First-principles data

Formula & Case & Method & Remark & Oxygen-17 quadrupolar coupling C_Q [MHz] \\
\hline
a-Ga-Zn-O (cation ratio Ga:Zn = 1:1) & O atom (bonded to 1 Ga and 3 Zn at 1.85 to 2.29 Å), defect-free, quenched sample 5 & HSE06 on r²SCAN geometries & such values missed their lab check; a learned potential made the glass & -3.52 \\